Crystal & Case & Method & Remark & Result \\
\hline
fluorinated monoclinic HfO2(-111), with 18.3 F per nm² & ligand transfer F* + Al(CH3)3 → CH3* + AlF(CH3)2, which hands CH3 to a top Hf atom (originally bonded to 5 F and 3 O), 1.31 nm² cell & HSE06-D3(BJ)//r2SCAN+rVV10 & r2SCAN+rVV10 missed its lab check on barriers; a higher saddle may lie on the way; the starting site has a lower form; the surface is metastable, as it has a lower form & activation barrier (from the adsorbed state) 0.35 eV; transition-state energy (relative to the separated reactants) -0.51 eV; reverse barrier (from the adsorbed products) 0.98 eV; overall barrier (largest rise from any state to a later one, desorption included) 1.66 eV \\
clean silicon (001) surface with a 2×1 reconstruction & reaction Si4H10(g) → Si2H5* + Si2H5* (dissociative adsorption; the two halves go to facing atoms of two dimer rows) at whichever two nearby dimer atoms give the lowest path (bare Si and bare Si), 2.36 nm² cell & HSE06-D3(BJ)//r2SCAN+rVV10 & r2SCAN+rVV10 missed its lab check on barriers; a lower path may exist; a state with two lone dangling bonds may have a lower, spin-polarized form & activation barrier (from the adsorbed state) 0.35 eV; transition-state energy (relative to the separated reactants) -0.94 eV; reverse barrier 1.84 eV; overall barrier (largest rise from any state to a later one) 0.35 eV \\
(110) face of molybdenum with 0.5 monolayer of atomic oxygen in a (2×1) superstructure on threefold-coordinated hollow sites & reaction H2 → H* + H* (dissociative adsorption), 1.12 nm² cell & r2SCAN+rVV10 & this method missed its lab check on barriers & activation barrier (from the adsorbed state) 0.01 eV; transition-state energy (relative to the separated reactants) -0.10 eV; reverse barrier 0.84 eV; overall barrier (largest rise from any state to a later one) 0.01 eV \\
hydroxylated α-Al2O3(0001), with 15.3 bridging OH per nm² & reaction O-H* + (O)2Hf(NEtMe)2* → (O)3Hf(NEtMe)* + HNEtMe (later ligand exchange; following O-H* + Hf(NEtMe)4 → O-Hf(NEtMe)3* + HNEtMe and then O-H* + O-Hf(NEtMe)3* → (O)2Hf(NEtMe)2* + HNEtMe; the grafted Hf is bonded to two O and one OH of the surface), 1.37 nm² cell & RPBE//r2SCAN+rVV10 & r2SCAN+rVV10 missed its lab check on barriers & activation barrier 0.11 eV; reverse barrier (from the adsorbed products) 1.05 eV; overall barrier (largest rise from any state to a later one, desorption included) 0.11 eV \\
Si$_{3}$N$_{4}$ (amorphous) & reaction Si-N + HF → Si-F + H-N of one molecule with one Si-N bond, at one 1.78 Å bond picked for a low transition state, with the attacked Si bonded to 4 N, and the leaving N to 3 Si at angles of 116° and 125° to the bond & PBE0-D3(BJ) on r2SCAN+rVV10 geometries & barely checked against measurements; a learned potential made the glass; probably about 0.2 eV too low, to judge by coupled cluster on molecules; next to no barrier is left with zero-point energy; the attacked bond doesn't fully break & activation barrier (from the molecule's lowest state beside the bond) 0.11 eV \\
methylated amorphous SiO2 (a model of SiOCH), with 2.8 Si-CH3 and 1.4 OH per nm², carrying the product of O-H* + RuCp2 → O-Ru(C5H5)* + CpH & reaction Ru(C5H5)* + H2 → RuH* + CpH, 1.45 nm² cell & rev-vdW-DF2//r2SCAN+rVV10 & not checked against measurements; a lower path may exist; a spin crossing wasn't calculated; its electronic state is in doubt; one patch of a glass that a learned potential made; the slab may have a lower form & activation barrier (from the adsorbed state) 1.40 eV; transition-state energy (relative to the separated reactants) 1.00 eV \\
zinc-blende ZnS(110), with one H2S for each top Zn, a third of them split into SH and H & etch step *Zn + *SH + HBr(g) → *Zn-Br + H2S(g) (HBr turning SH into H2S), 1.22 nm² cell & r2SCAN+rVV10 & not checked against measurements; a barrierless path may exist; the reference surface relaxed to a lower form; the saddle covers only part of the step & activation barrier (from an intermediate) 0.39 eV; transition-state energy (relative to the separated reactants) -0.12 eV \\
clean TiN(100) & reaction Ru(chd)(CO)3 → C9H7O3Ru* + H* (by C-H scission, on the surface's metal atoms; Ru(chd)(CO)3 = tricarbonyl(1,3-cyclohexadiene)ruthenium) at a full inhibitor layer of acetic acid (bound by AcOH → C2H3O2* + ½ H2; 5.6 per nm²), 1.78 nm² cell & r2SCAN+rVV10 & not checked against measurements; from a constrained structure, not a true saddle; its electronic state is in doubt & activation barrier (from the adsorbed state) 3.93 eV \\
unpassivated, adsorbate-free p(2x2) Si$_{0.5}$Ge$_{0.5}$(100) with buckled surface dimers & reaction B2H6 → B2H5* + H*, 1.22 nm² cell & r2SCAN+rVV10 & this method missed its lab check on barriers; a lower path may exist; one random arrangement of the alloy; other bonds change too & activation barrier (from the adsorbed state) 0.14 eV; transition-state energy (relative to the separated reactants) -0.27 eV \\
amorphous Sc2O3 & reaction Sc-O + H2O → Sc-OH + H-O of one molecule with one Sc-O bond, at one 2.31 Å bond picked as typical, with the attacked Sc bonded to 7 O, and the leaving O to 4 Sc at angles of 90°, 100° and 132° to the bond & rev-vdW-DF2 on r2SCAN+rVV10 geometries & barely checked against measurements; a learned potential made the glass; other bonds change too; probably about 0.2 eV too low, to judge by coupled cluster on molecules; the search is unsure in glasses with a metal; includes the molecule's move from another atom, where it may react more easily; a higher saddle may lie on the way & activation barrier (from the molecule's lowest state beside the bond) 0.81 eV \\
H-covered 4H-SiC(0001) with bilayer steps, apart from the reacting sites & reaction CH3* + H* → CH4(g) (recombinative desorption) at an atom of a step's edge and the lower terrace's nearest (C-CH3 and Si-H), 2.62 nm² cell & HSE06-D3(BJ)//r2SCAN+rVV10 & r2SCAN+rVV10 missed its lab check on barriers; a state with two lone dangling bonds may have a lower, spin-polarized form & activation barrier 3.51 eV; reverse barrier (from the adsorbed products) 0.98 eV \\
W(110) with a terrace F coverage of 8.0 nm⁻² & etch step *WO2F + *F → WO2F2(g) (the W is an adatom, and takes F from the terrace), 1.13 nm² cell & r2SCAN+rVV10 & not checked against measurements; the saddle may be that of another motion & activation barrier (from the start of the path) 0.32 eV; reverse barrier (from the adsorbed products) 0.12 eV; overall barrier (largest rise from any state to a later one, desorption included) 4.17 eV \\
Cu$_{2}$O(100) with 5.6×10¹⁴ cm⁻² bridging OH (copper native oxide model) & reaction O-H* + MoCl5 → O-MoCl4* + HCl at a full inhibitor layer of aniline (bound by aniline + OH* → C6H6N* + H2O; 4.2 per nm²), less one molecule per cell,, 1.43 nm² cell & HSE06-D3(BJ)//r2SCAN+rVV10 & not checked against measurements; an unconfirmed saddle; its electronic state is in doubt; the adsorbed precursor is ionized, so this holds only at about one per cell & activation barrier (from the adsorbed state) 1.28 eV \\
H-terminated Si(001)-(2×1) under −1.5% biaxial strain & reaction Sn (second layer) + Si (top layer) → Sn (top layer) + Si (second layer) (direct exchange between the top two layers; the two bonded atoms swap places directly, with no adatom or vacancy to help), 2.29 nm² cell & rev-vdW-DF2//r2SCAN+rVV10 & not checked against measurements & activation barrier 2.59 eV; reverse barrier 2.63 eV \\
otherwise Cl-saturated Ge(001)(2×1) & reaction PH3(g) → PH2* + H* (dissociative adsorption) at the two atoms of one dimer (bare Ge and bare Ge), 2.56 nm² cell & HSE06-D3(BJ)//r2SCAN+rVV10 & r2SCAN+rVV10 missed its lab check on barriers & activation barrier (from the adsorbed state) 1.14 eV; transition-state energy (relative to the separated reactants) -0.48 eV; reverse barrier 1.35 eV \\
(100) face of β-ZrF$_{4}$ & ligand transfer F* + AlCl3 → Cl* + AlFCl2, which hands Cl to a top Zr atom (originally bonded to 6 F), 1.54 nm² cell & r2SCAN+rVV10 & this method missed its lab check on barriers; a higher saddle may lie on the way; a lower path may exist & activation barrier (from the adsorbed state) 0.06 eV; transition-state energy (relative to the separated reactants) -1.77 eV; reverse barrier (from the adsorbed products) 0.15 eV; overall barrier (largest rise from any state to a later one, desorption included) 1.95 eV \\
α-AlF$_{3}$(11$\bar{2}$0) slab & ligand transfer F* + Si(CH3)4 → CH3* + SiF(CH3)3, which hands CH3 to a top Al atom (originally bonded to 5 F), 1.39 nm² cell & rev-vdW-DF2//r2SCAN+rVV10 & r2SCAN+rVV10 missed its lab check on barriers & activation barrier (from the adsorbed state) 1.07 eV; transition-state energy (relative to the separated reactants) 0.56 eV; reverse barrier (from the adsorbed products) 1.05 eV; overall barrier (largest rise from any state to a later one, desorption included) 1.07 eV \\
a-TiO$_{2}$ (4.1 OH/nm²) & reaction MoO2Br2 → MoO2Br* + Br*, 1.46 nm² cell & ωB97M-V//r2SCAN+rVV10 & r2SCAN+rVV10 missed its lab check on barriers; one patch of a glass that a learned potential made; the saddle may be that of another motion & activation barrier (from the adsorbed state) 0.37 eV; transition-state energy (relative to the separated reactants) -1.01 eV \\
amorphous WO$_{3}$ with 4.1 OH/nm² (model of the native oxide on W) & reaction Ru(acac)2(CO)2 → Ru(acac)(CO)2* + acac* (Ru(acac)2(CO)2 = bis(acetylacetonato)dicarbonylruthenium), 1.46 nm² cell & optB88-vdW//r2SCAN+rVV10 & r2SCAN+rVV10 missed its lab check on barriers; one patch of a glass that a learned potential made & activation barrier (from the adsorbed state) 2.29 eV; transition-state energy (relative to the separated reactants) 0.80 eV \\
GaN(10$\bar{1}$0) facet whose top Ga atoms each carry one OH and whose top N atoms each carry one H & etch step *Ga + *OH + HBr(g) → *Ga-Br + H2O(g) (HBr turning OH into H2O), 0.99 nm² cell & r2SCAN+rVV10 & not checked against measurements; a higher saddle may lie on the way; the saddle covers only a later part of the step & activation barrier (from the start of the path) 0.33 eV; transition-state energy (relative to the separated reactants) -0.78 eV; overall barrier (largest rise from any state to a later one, desorption included) 0.74 eV \\
clean AlN(10$\bar{1}$0) surface & etch step CH3F(g) → CH3 (on 1 N) + F (on 1 Al) (CH3F breaking its C-F bond), 0.93 nm² cell & RPBE//r2SCAN+rVV10 & not checked against measurements & activation barrier (from the adsorbed state) 0.79 eV; transition-state energy (relative to the separated reactants) 0.45 eV; reverse barrier 3.40 eV \\
bare monoclinic ZrO2(-111) & etch step NF3(g) → 2 F (each on 1 Zr) + F (on 2 Zr) + N (on 1 O), which forms NO, where the NO is held as a cation (NF3 breaking its N-F bond), 1.33 nm² cell & RPBE//r2SCAN+rVV10 & not checked against measurements & activation barrier (from the adsorbed state) 0.29 eV; transition-state energy (relative to the separated reactants) 0.51 eV; reverse barrier 5.01 eV; overall barrier (largest rise from any state to a later one) 0.51 eV \\
a-MoO$_{3}$ with 4.1 OH/nm² (Mo native oxide model) & reaction O-H* + Ru(acac)3 → O-Ru(acac)2* + Hacac (Ru(acac)3 = tris(acetylacetonato)ruthenium), 1.46 nm² cell & optB88-vdW//r2SCAN+rVV10 & r2SCAN+rVV10 missed its lab check on barriers; an electron probably moves on adsorption; from a constrained structure, not a true saddle; one patch of a glass that a learned potential made; the adsorbed molecule is an ion & activation barrier (from the adsorbed state) 0.93 eV \\
five-coordinate site of GaF$_{3}$(01$\bar{1}$2) & ligand transfer F* + AlCl(CH3)2 → CH3* + AlFCl(CH3), which hands CH3 to a top Ga atom (originally bonded to 5 F), 2.01 nm² cell & ωB97M-V//r2SCAN+rVV10 & r2SCAN+rVV10 missed its lab check on barriers & activation barrier (from the adsorbed state) 0.39 eV; transition-state energy (relative to the separated reactants) -1.88 eV; reverse barrier (from the adsorbed products) 0.86 eV; overall barrier (largest rise from any state to a later one, desorption included) 2.31 eV \\